Simulation summary

O5S2Ti2Y2 (I4/mmm, No. 139) by r²SCAN+rVV10 -> calculated bandgap energy 1.2 eV [experimental value: band gap 1.9 eV]
F2Ge (P2_12_12_1, No. 19) by HSE06 hybrid DFT -> calculated bandgap energy 5.2 eV
MoO32V7Y8 (I-4, No. 82) by B3LYP -> calculated bandgap energy 1.9 eV
Ba16PrSc7Mo8O48 (Fmmm) by r²SCAN+U (remark: 4f levels left out) -> calculated bandgap energy 0.7 eV
S2TeZn3 (Cc, No. 9) by r²SCAN+rVV10 -> calculated bandgap energy 2.0 eV
Ag2GeHgSe4 (I-42m, No. 121) by r²SCAN+rVV10 -> calculated bandgap energy 0.0 eV
CdMg2Te3 (P3m1, No. 156) by G0W0 with spin-orbit coupling -> calculated bandgap energy 2.6 eV
AuHf7O16 (P1) by HSE06 hybrid DFT -> calculated bandgap energy 1.8 eV
Al15Ga32InO72 (P3, No. 143) by r2SCAN meta-GGA -> calculated bandgap energy 4.2 eV
AgGaSeTe (I2_12_12_1, No. 24) by an optimally tuned hybrid with spin-orbit coupling -> calculated bandgap energy 1.4 eV
Cd2SSe2Zn (Cmc2_1, No. 36) by HSE06 hybrid DFT -> calculated bandgap energy 2.0 eV
BeHgSi2P4 (I-4) by HSE06 hybrid DFT -> calculated bandgap energy 1.9 eV
IO5Sm (C2/c, No. 15) by HSE06 hybrid DFT (remark: 4f levels left out) -> calculated bandgap energy 3.2 eV
Ag2CdSeSiTe3 (Cm, No. 8) by r²SCAN+rVV10 -> calculated bandgap energy 0.7 eV
CdGaAsS (R3m) by DD-r²SCANH with spin-orbit coupling -> calculated bandgap energy 1.6 eV
CdCu2Y2 (P4/mbm, No. 127) by r2SCAN meta-GGA -> calculated bandgap energy 0.0 eV